{"formula": "silicon (100) (clean p(2×2) asymmetric-dimer starting surface, HCl uptake 5.1 nm⁻²)", "case": "recoil ejection of SiHCl from the surface, single trajectory, recoil energy 6.046 eV, whole SiHCl group kicked along the outward surface normal, 2 Si–Si bonds to the surface, group's Si atom 1.93 Å below the topmost atom, 1.18 nm² cell, 0 K", "xc": "r²SCAN molecular dynamics", "atomic-sphere magnetic moment of the SiHCl group at t = 13.68 fs [μB]": 0.00, "atomic-sphere magnetic moment of the SiHCl group at t = 26.87 fs [μB]": 0.00, "atomic-sphere magnetic moment of the SiHCl group at t = 44.47 fs [μB]": 0.00, "atomic-sphere magnetic moment of the SiHCl group at t = 75.27 fs [μB]": 0.04, "atomic-sphere magnetic moment of the SiHCl group at t = 138.68 fs [μB]": 0.00, "atomic-sphere magnetic moment of the SiHCl group at t = 217.17 fs [μB]": 0.00}